DFT results

With r2SCAN meta-GGA, we obtain for HfIrGe (Pnma) a plasma frequency of 2.78 eV, a rms Fermi velocity of 2.88 ×10⁵ m/s, a resistivity times mean free path of 19.6 ×10⁻¹⁶ Ω m², a lowest plasma frequency of 2.51 eV, a highest plasma frequency of 3.24 eV and a resistivity times mean free path along best axis of 15.4 ×10⁻¹⁶ Ω m².
With r2SCAN meta-GGA, we obtain for Cu5Zn (P-62m) a plasma frequency of 8.49 eV, a rms Fermi velocity of 11.0 ×10⁵ m/s, a resistivity times mean free path of 7.67 ×10⁻¹⁶ Ω m², a lowest plasma frequency of 8.27 eV, a highest plasma frequency of 8.91 eV and a resistivity times mean free path along best axis of 7.23 ×10⁻¹⁶ Ω m².